V_O–S complex near the a-SiO2/a-InGaZnO4 interface (0.3 Å from interface 1 on the amorphous SiO2 side) was studied in hybrid DFT (HSE06) (remark: one site in one model; a metastable level; the passivant doesn't stay bonded at the defect; includes a wider rearrangement of the stack; its depth differs with its charge; this method missed its lab check), where its defect level (+4/+3) above EV of a-InGaZnO4 equals 2.36 eV.
Within HISS, vacant O site near the boundary between non-crystalline Al2O3 and non-crystalline InGaZnO4 (2.0 Å from interface 1 on the amorphous Al2O3 side) (remark: one site in one model; one charge is only metastable; the defect moves or rebonds away from this site; a lower structure may be missing; the same calculation in HSE06 missed its lab check) is found to have a defect level (+2/+1) above EV of a-InGaZnO4 of 5.33 eV and a defect level (+2/0) above EV of a-InGaZnO4 of 4.12 eV.